First-principles data

Task: estimate the transition-state theory on optB88-vdW//r²SCAN+rVV10 result for tricarbonyl(trimethylenemethane)ruthenium adsorbed on a full inhibitor layer of (dimethylamino)trimethylsilane (bound by SiMe3(NMe2) + H* → SiC3H9* + C2H7N; 2.5 per nm²), less one molecule per cell, on hydroxylated SiO2(101) in the α-cristobalite phase with 4.9 single (Q³) silanol sites per nm² (surface cell area 1.63 nm²) (remark: not checked against measurements; with estimated vibrations).
Answer: Arrhenius parameter Ea of molecular desorption at 250 °C 0.83 eV, log10 of the molecular desorption rate constant in s⁻¹ at 150 °C 7.6, log10 of the molecular desorption rate constant in s⁻¹ at 250 °C 9.5 and log10 of the molecular desorption rate constant in s⁻¹ at 350 °C 10.8

Task: estimate the transition-state theory on ωB97M-V//r²SCAN+rVV10 result for H2 adsorbed on amorphous Si3N4 with 4.3 NH2 and 4.3 NH per nm², carrying the product of N-H* + Ru(EtCp)(NC4H4) → N-Ru(EtCp)* + pyrrole (surface cell area 1.16 nm²) (remark: not checked against measurements; one patch of a glass that a learned potential made; the precursor's own reaction is doubtful; the slab has a lower form).
Answer: Arrhenius parameter Ea of molecular desorption at 250 °C 0.03 eV, log10 of the molecular desorption rate constant in s⁻¹ at 150 °C 12.6, log10 of the molecular desorption rate constant in s⁻¹ at 250 °C 12.7, log10 of the molecular desorption rate constant in s⁻¹ at 350 °C 12.7 and log10 of the molecular desorption rate constant in s⁻¹ at 450 °C 12.7

Q: What does transition-state theory on HSE06-D3(BJ)//r²SCAN+rVV10 give for ZrCl4 adsorbed on a full inhibitor layer of butanethiol (bound by BuSH + OH* → C4H9S* + H2O; 3.3 per nm²), less one molecule per cell, on amorphous HfO2 with 6.7 OH per nm² (1.19 nm² cell) (remark: not checked against measurements; one patch of a glass that a learned potential made; with estimated vibrations)?
A: The Arrhenius parameter Ea of molecular desorption at 250 °C is 1.92 eV, the log10 of the molecular desorption rate constant in s⁻¹ at 150 °C is -3.7, the log10 of the molecular desorption rate constant in s⁻¹ at 250 °C is 0.6 and the log10 of the molecular desorption rate constant in s⁻¹ at 350 °C is 3.6.

Q: What does transition-state theory on optB88-vdW//r²SCAN+rVV10 give for SiH2I2 adsorbed on a full inhibitor layer of aniline (bound by aniline → C6H6N* + ½ H2; 2.7 per nm²), less one molecule per cell, on bare W(110) (1.48 nm² cell) (remark: not checked against measurements; with estimated vibrations)?
A: The Arrhenius parameter Ea of molecular desorption at 400 °C is 3.28 eV, the log10 of the molecular desorption rate constant in s⁻¹ at 250 °C is -14.3, the log10 of the molecular desorption rate constant in s⁻¹ at 400 °C is -7.3 and the log10 of the molecular desorption rate constant in s⁻¹ at 550 °C is -2.8.

Q: What does transition-state theory on optB88-vdW//r²SCAN+rVV10 give for HfCl4 adsorbed on a full inhibitor layer of aniline (bound by aniline → C6H6N* + ½ H2; 3.9 per nm²), less one molecule per cell, on clean distorted cubic-phase TaN(100) (surface cell area 1.54 nm²) (remark: not checked against measurements; its electronic state is in doubt; the ideal slab's distortion is peculiar to this cell; with estimated vibrations)?
A: The Arrhenius parameter Ea of molecular desorption at 250 °C is 2.55 eV, the log10 of the molecular desorption rate constant in s⁻¹ at 150 °C is -12.4, the log10 of the molecular desorption rate constant in s⁻¹ at 250 °C is -6.5 and the log10 of the molecular desorption rate constant in s⁻¹ at 350 °C is -2.6.

Task: estimate the transition-state theory on optB88-vdW//r²SCAN+rVV10 result for MoCl5 adsorbed on a full inhibitor layer of FC6H4NH2 (bound by FC6H4NH2 → C6H5NF* + ½ H2; 2.6 per nm²) on bare Mo(110) (1.54 nm² cell) (remark: not checked against measurements; the adsorbed precursor is ionized, so this holds only at about one per cell; with estimated vibrations).
Answer: Arrhenius parameter Ea of molecular desorption at 400 °C 1.61 eV, log10 of the molecular desorption rate constant in s⁻¹ at 250 °C 1.3, log10 of the molecular desorption rate constant in s⁻¹ at 400 °C 4.8 and log10 of the molecular desorption rate constant in s⁻¹ at 550 °C 7.0

Task: estimate the transition-state theory on r²SCAN+rVV10 result for MoCl5 adsorbed on a full inhibitor layer of aniline (bound by aniline → C6H6N* + ½ H2; 3.7 per nm²) on bare Cu(110) slab (surface cell area 1.08 nm²) (remark: not checked against measurements; each molecule is taken to wait as the bound ion; it binds more strongly between the inhibitors; the adsorbed precursor is ionized, so this holds only at about one per cell; with estimated vibrations).
Answer: Arrhenius parameter Ea of molecular desorption at 400 °C 1.41 eV, log10 of the pre-exponential factor for molecular desorption in s⁻¹ at 400 °C 16.8, log10 of the molecular desorption rate constant in s⁻¹ at 250 °C 3.2, log10 of the molecular desorption rate constant in s⁻¹ at 400 °C 6.3 and log10 of the molecular desorption rate constant in s⁻¹ at 550 °C 8.2

Q: What does transition-state theory on HSE06-D3(BJ)//r²SCAN+rVV10 give for tricarbonyl(trimethylenemethane)ruthenium adsorbed on a full inhibitor layer of aniline (bound by aniline + OH* → C6H6N* + H2O; 2.7 per nm²), less one molecule per cell, on amorphous MoO3 with 4.1 OH per nm² (a model of molybdenum's native oxide) (1.46 nm² cell) (remark: not checked against measurements; one patch of a glass that a learned potential made; with estimated vibrations)?
A: The Arrhenius parameter Ea of molecular desorption at 250 °C is 0.98 eV, the log10 of the molecular desorption rate constant in s⁻¹ at 150 °C is 5.9, the log10 of the molecular desorption rate constant in s⁻¹ at 250 °C is 8.1 and the log10 of the molecular desorption rate constant in s⁻¹ at 350 °C is 9.6.

Q: What does transition-state theory on r²SCAN+rVV10 give for MoO2Cl2 adsorbed on bare Rh(111) (0.99 nm² cell) (remark: r2SCAN+rVV10's magnetism here may be an artefact)?
A: The Arrhenius parameter Ea of molecular desorption at 250 °C is 2.22 eV, the log10 of the pre-exponential factor for molecular desorption in s⁻¹ at 250 °C is 17.3, the log10 of the molecular desorption rate constant in s⁻¹ at 150 °C is -9.2, the log10 of the molecular desorption rate constant in s⁻¹ at 250 °C is -4.1, the log10 of the molecular desorption rate constant in s⁻¹ at 350 °C is -0.7 and the log10 of the molecular desorption rate constant in s⁻¹ at 450 °C is 1.8.

Q: What does transition-state theory on optB88-vdW//r²SCAN+rVV10 give for tricarbonyl(trimethylenemethane)ruthenium adsorbed on a full inhibitor layer of benzenethiol (bound by PhSH → C6H5S* + ½ H2; 1.9 per nm²), less one molecule per cell, on bare Ru(0001) slab (surface cell area 1.57 nm²) (remark: not checked against measurements; with estimated vibrations)?
A: The Arrhenius parameter Ea of molecular desorption at 250 °C is 2.99 eV, the log10 of the molecular desorption rate constant in s⁻¹ at 150 °C is -17.5, the log10 of the molecular desorption rate constant in s⁻¹ at 250 °C is -10.6 and the log10 of the molecular desorption rate constant in s⁻¹ at 350 °C is -6.0.

Task: estimate the transition-state theory on optB88-vdW//r²SCAN+rVV10 result for Mo(CO)6 adsorbed on a full inhibitor layer of CF3COOH (bound by CF3COOH → C2O2F3* + ½ H2; 5.6 per nm²), less one molecule per cell, on bare TiN(100) (1.78 nm² cell) (remark: not checked against measurements; with estimated vibrations).
Answer: Arrhenius parameter Ea of molecular desorption at 250 °C 0.77 eV, log10 of the molecular desorption rate constant in s⁻¹ at 150 °C 7.2, log10 of the molecular desorption rate constant in s⁻¹ at 250 °C 9.0 and log10 of the molecular desorption rate constant in s⁻¹ at 350 °C 10.2

Task: estimate the transition-state theory on HSE06-D3(BJ)//r²SCAN+rVV10 result for H2 adsorbed on Si(100)-(2×1), with one H on each dimer atom, carrying the product of Si-H* + Ru(C6H6)(chd) → Si-Ru(C6H6)(chd·H)* (1.18 nm² cell) (remark: not checked against measurements).
Answer: Arrhenius parameter Ea of molecular desorption at 250 °C 0.01 eV, log10 of the molecular desorption rate constant in s⁻¹ at 150 °C 12.2, log10 of the molecular desorption rate constant in s⁻¹ at 250 °C 12.2, log10 of the molecular desorption rate constant in s⁻¹ at 350 °C 12.2 and log10 of the molecular desorption rate constant in s⁻¹ at 450 °C 12.2